clean Ru(0001) surface, C atom (in C12H10Mo; bonded to H, 2 C and Mo; one of 7 alike) of reacted Mo(C6H6)2 (split into C12H10Mo (on Ru) and 2 × H (on Ru)), areal coverage of 0.99 per square nanometer by RPBE ΔSCF on r2SCAN+rVV10 geometries (remark: its lab check passed, but had no case like this; other products may be lower) → C 1s core-level binding energy (CLBE, Fermi-level reference, aligned to one measured peak) 284.68 eV